First-principles data

evGW@r²SCAN gives Zn2BeMg3S6 [Cm] a calculated direct gap E_g,dir of 5.252 eV. DD-r²SCANH gives PdSrO3 [P6_3/mmc] a calculated direct gap E_g,dir of 3.912 eV. DD-RSH-CAM predicts that Al3CuAs2Te2 [P-4m2] has a calculated direct gap E_g,dir of 1.736 eV. HSE06 gives TiCu2Se2Te [Imm2] a calculated direct gap E_g,dir of 1.342 eV. HSE06 gives CaAs [P-62m] (+1% uniaxial strain along [0001]) a calculated direct gap E_g,dir of 1.499 eV. HSE06 gives Ga2InBAs4 [P-4m2] a calculated direct gap E_g,dir of 0.951 eV. PBEsol gives BiCsS2 [R3m] (on the lattice of CsBiSe2) a calculated direct gap E_g,dir of 1.487 eV. Experiment gives unstrained BiCsS2 (β, CsSbS2 type, P21/c) a band gap of 1.43 eV. HSE06 predicts that hafnia (HfO2) [Pa-3] (on the lattice of PtO2) has a calculated direct gap E_g,dir of 6.540 eV and a median ħω of optical transitions of 11.70 eV. Experiment gives unstrained HfO2 (phase not stated) a smallest direct gap of 5.9 eV.